We ran PBEsol on HSE06 geometries on O_P–Si_Ga in zinc-blende GaP (charge -1, spin 1/2, about C1 symmetry, nucleus: Ga with 4 P at 2.37 to 2.39 Å, 4.25 Å from the atom with the most spin) (remark: this charge is never the stable one; the isotropic part lacks core polarization) and found that its isotropic ⁶⁹Ga hyperfine coupling a is 164 MHz and its axial ⁶⁹Ga hyperfine coupling b (A∥ = a + 2b) is 3.69 MHz.
When Ca_Ga–Mn_Ga in α-GaN (charge 0, spin 3/2, about Cs symmetry, nucleus: Ga with 4 N at 1.94 to 1.97 Å, 3.14 Å from the atom with the most spin, mean of 2 alike) is calculated with PBEsol on HSE06 geometries (remark: the isotropic part lacks core polarization), the isotropic ⁶⁹Ga hyperfine coupling a is 15.1 MHz and the axial ⁶⁹Ga hyperfine coupling b (A∥ = a + 2b) is 1.01 MHz.
When Li_Ga–V_O in beta-Ga₂O₃ (charge +1, spin 1/2, on the Ga site with 4 O at a mean 1.84 Å and the O site with 3 Ga at a mean 1.91 Å, about C1 symmetry, nucleus: Ga with 4 O at 1.83 to 1.89 Å, 1.89 Å from the atom with the most spin) is calculated with DD-PBE0 on HSE06 geometries (remark: the isotropic part lacks core polarization), the isotropic ⁶⁹Ga hyperfine coupling a is -75.7 MHz and the axial ⁶⁹Ga hyperfine coupling b (A∥ = a + 2b) is 1.37 MHz.
We ran DD-PBE0 on HSE06 geometries on N_As–Sn_Ga in zinc-blende GaAs (charge 0, spin 1/2, about C3v symmetry, nucleus: Ga with 1 N at 2.03 Å and 3 As at 2.47 to 2.52 Å, 2.03 Å from the atom with the most spin, mean of 3 alike) (remark: a mean over unlike nuclei or directions; the isotropic part lacks core polarization) and found that its isotropic ⁶⁹Ga hyperfine coupling a is 46.1 MHz and its axial ⁶⁹Ga hyperfine coupling b (A∥ = a + 2b) is 3.52 MHz.
When Ga_Al–Hᵢ in theta-Al₂O₃ (charge 0, spin 1/2, on the Al site with 4 O at a mean 1.77 Å, about C1 symmetry, nucleus: Ga with 4 O at 1.83 to 1.89 Å and 1 H at 1.97 Å, part of the defect, 1.97 Å from the atom with the most spin) is calculated with HSE06 (remark: this charge is never the stable one; the isotropic part lacks core polarization), the isotropic ⁶⁹Ga hyperfine coupling a is 27.2 MHz and the axial ⁶⁹Ga hyperfine coupling b (A∥ = a + 2b) is 20.4 MHz.